First-principles data

hexagonal lanthanum sesquioxide (space group P-3m1), O vacancy defect paired with a Sr atom occupying a La lattice site (Vac_O–Sr_La), S = 1/2 center of charge 0 and roughly Cs symmetry, on the O site coordinated by 6 La at 2.73 Å on average by PBEsol on HSE06 geometries -> net spin on all the La atoms 0.65 electrons, net spin on all the O atoms 0.24 electrons, net spin on all the Sr atoms 0.11 electrons